According to r2SCAN+D3(BJ), an atomically thin sheet of SnTaS2Se2 (space group No. 6) (2-layer slab) has a N(E) within ~0.2 eV of EF of 0.385 states/eV per atom.
At the LDA (VWN) level, a (100)-oriented tetragonal HfH2 surface (6.9 Å thick layer) shows a N(E) within ~0.2 eV of EF of 0.341 states/eV per atom.
According to PBE, a (100)-oriented ordered RuGe0.5Si0.5 surface (space group No. 31) (8.9 Å thick layer) has a N(E) within ~0.2 eV of EF of 0.818 states/eV per atom.
According to r2SCAN, the (001) surface of PdNiSi2 (space group P21) (13.9 Å film) has a N(E) within ~0.2 eV of EF of 0.372 states/eV per atom.
At the r2SCAN level, B2 TiRu (space group No. 221) shows a N(E) within ~0.2 eV of EF of 0.222 states/eV per atom and a Fermi-surface average of vF of 7.463 10⁵ m/s.
According to PBEsol, a (111)-oriented gamma′-Ni3Ti surface (8.2 Å thick layer) has a N(E) within ~0.2 eV of EF of 0.926 states/eV per atom.
According to PBEsol, NiPdGe2 (space group No. 31) has a N(E) within ~0.2 eV of EF of 0.263 states/eV per atom.
According to PBEsol, a (010)-oriented ordered Zr0.5Ti0.5Si surface (space group No. 31) (20.1 Å thick layer) has a N(E) within ~0.2 eV of EF of 0.479 states/eV per atom.
According to PBE+D3(BJ)-ATM, a (10-10)-oriented 1T-PtTe2 surface (7.0 Å thick layer) has a N(E) within ~0.2 eV of EF of 0.202 states/eV per atom.
According to LDA, a (001)-oriented MoP4 surface (space group No. 15) (10.8 Å thick layer) has a N(E) within ~0.2 eV of EF of 0.303 states/eV per atom.
According to vdW-DF-C09, a (10-10)-oriented α-NiS surface (8.8 Å thick layer) has a N(E) within ~0.2 eV of EF of 0.741 states/eV per atom.
At the PBEsol level, a (110)-oriented AgMg2Li surface (space group No. 225) (7.1 Å thick layer) shows a N(E) within ~0.2 eV of EF of 0.519 states/eV per atom.
At the PBEsol level, an atomically thin sheet of 1T-TiSe2 (1-layer) shows a N(E) within ~0.2 eV of EF of 0.312 states/eV per atom.
According to PBEsol, the (001) surface of NiAu (space group C2/m) (8.6 Å film) has a N(E) within ~0.2 eV of EF of 1.298 states/eV per atom, a spin polarisation in the vicinity of the Fermi level of -63.83 % and a maximum spin magnetic moment on a single atom of 0.555 Bohr magnetons.
At the PBE level, MnP-type NiGe shows a N(E) within ~0.2 eV of EF of 0.305 states/eV per atom.
At the r2SCAN level, the (010) surface of IrNiSi2 (space group Pmc21) (6.0 Å film) shows a N(E) within ~0.2 eV of EF of 0.556 states/eV per atom.
According to PBEsol, a (10-10)-oriented ZnCu surface (space group No. 166) (4.5 Å thick layer) (remark: doubtful) has a N(E) within ~0.2 eV of EF of 0.365 states/eV per atom.
At the WC level, the (0001) surface of CoTiO3 (space group R-3) (13.8 Å film) shows a N(E) within ~0.2 eV of EF of 0.644 states/eV per atom, a spin polarisation in the vicinity of the Fermi level of -100 % and a maximum spin magnetic moment on a single atom of 2.501 Bohr magnetons.
According to SCAN, a thin film exposing the (010) face of ordered Ta0.5Nb0.5 (approximately 14 Å thick, {110} in cubic notation) has a N(E) within ~0.2 eV of EF of 1.238 states/eV per atom.
According to optB88-vdW, a (010)-oriented PtHfSi2 surface (space group No. 26) (13.6 Å thick layer) has a N(E) within ~0.2 eV of EF of 0.571 states/eV per atom.
According to PBEsol, Al2CuTi (space group No. 123) has a N(E) within ~0.2 eV of EF of 0.550 states/eV per atom and a Fermi-surface average of vF of 3.761 10⁵ m/s.
At the WC level, the (001) surface of orthorhombic PtSi (space group Pnma) (12.0 Å film) shows a N(E) within ~0.2 eV of EF of 0.300 states/eV per atom.
At the PBE level, V2CSi (space group No. 166) shows a N(E) within ~0.2 eV of EF of 0.960 states/eV per atom and a Fermi-surface average of vF of 2.879 10⁵ m/s.
At the PBEsol level, a (100)-oriented WGeSi surface (space group No. 12) (16.0 Å thick layer) shows a N(E) within ~0.2 eV of EF of 0.519 states/eV per atom.